First-principles data

MACE-MPA-0 (machine-learned potential) gives titanium ruthenium germanide (TiRu₄Ge₃) in I4/mmm an E_f of -0.46 eV per atom.
PBEsol predicts that intermetallic MnFePtNi₃(110) surface in P4mm (7.4 Å thick film) has a surface energy per unit area of 2.27 J/m².